DFT results

Within r²SCAN, an interstitial N2 molecule in amorphous Ga2O3 (charge 0, as an N2 molecule, with N bonded to no metal, and N bonded to no metal) (remark: a learned potential made the glass) is found to have a r(N–N) of 1.093 Å, a harmonic wavenumber of the highest localised defect vibration (host immobilised) of 2402 cm⁻¹ and an average Bader charge of those N atoms of -0.03 e.

an interstitial N2 molecule in a-InZnO with In:Zn = 1:2 (charge 0, as an N2 molecule, with N bonded to no metal, and N bonded to no metal) was studied in r²SCAN (remark: a learned potential made the glass), where its r(N–N) equals 1.096 Å, its harmonic wavenumber of the highest localised defect vibration (host immobilised) equals 2362 cm⁻¹ and its average Bader charge of those N atoms equals -0.05 e.

an interstitial N2 molecule in a-InZnO with In:Zn = 1:1 (charge 0, as an N2 molecule, with N bonded to no metal, and N bonded to Zn at 2.49 Å) was studied in r²SCAN (remark: a learned potential made the glass), where its r(N–N) equals 1.096 Å, its harmonic wavenumber of the highest localised defect vibration (host immobilised) equals 2363 cm⁻¹ and its average Bader charge of those N atoms equals -0.06 e.

an interstitial N2 molecule in a-InGaZnO of composition In:Ga:Zn = 1:4:1 (charge 0, as an N2 molecule, with N bonded to no metal, and N bonded to no metal) was studied in r²SCAN (remark: a learned potential made the glass), where its r(N–N) equals 1.092 Å, its harmonic wavenumber of the highest localised defect vibration (host immobilised) equals 2402 cm⁻¹ and its average Bader charge of those N atoms equals -0.05 e.

Within r²SCAN, an interstitial N2 molecule in a-GaZnO with Ga:Zn = 1:5 (charge 0, as an N2 molecule, with N bonded to no metal, and N bonded to no metal) (remark: a learned potential made the glass) is found to have a r(N–N) of 1.096 Å, a harmonic wavenumber of the highest localised defect vibration (host immobilised) of 2368 cm⁻¹ and an average Bader charge of those N atoms of -0.05 e.

an interstitial N2 molecule in a-InGaZnO of composition In:Ga:Zn = 1:1:4 (charge 0, as an N2 molecule, with N bonded to Zn at 2.44 Å, and N bonded to no metal) was studied in r²SCAN (remark: a learned potential made the glass), where its r(N–N) equals 1.097 Å, its harmonic wavenumber of the highest localised defect vibration (host immobilised) equals 2356 cm⁻¹ and its average Bader charge of those N atoms equals -0.05 e.

Within r²SCAN, (N2)_i in low-density a-InGaZnO4 (ρ = 4.75 g cm⁻³) (charge 0, as an N2 molecule, with N bonded to Zn at 2.35 Å, and N bonded to no metal) (remark: a learned potential made the glass) is found to have a r(N–N) of 1.092 Å, a harmonic wavenumber of the highest localised defect vibration (host immobilised) of 2422 cm⁻¹ and an average Bader charge of those N atoms of 0.01 e.

Within r²SCAN, an interstitial N2 molecule in a-InGaZnO of composition In:Ga:Zn = 2:3:1 (charge 0, as an N2 molecule, with N bonded to no metal, and N bonded to no metal) (remark: a learned potential made the glass) is found to have a r(N–N) of 1.093 Å, a harmonic wavenumber of the highest localised defect vibration (host immobilised) of 2397 cm⁻¹ and an average Bader charge of those N atoms of -0.04 e.